| formula | symmetry | system | functional | result |
|---|---|---|---|---|
| Co$_{2}$Pd | P-3m1 | +0.75% biaxial strain in the (0001) plane | MACE-MPA-0 (machine-learned potential) | E$_{strain}$ 1.700 meV/atom; mean in-plane stress σ$_{∥}$ (positive = tensile) 2.808 GPa |
| Ag$_{2}$MnSiO$_{4}$ | P-3m1 | +4.5% biaxial strain in the (0001) plane | PBE+D3(BJ) | strain perpendicular to the (0001) plane -2.277 % |
| VSiC$_{2}$ | P3m1 | on the lattice of NbSiC2 | r²SCAN | net spin moment 0.25 μ_B/atom |
| In2AlN3 | Cmc21 | -2.4% biaxial strain in the (100) plane | PW91 | cell volume per atom 13.6 Å³ per atom |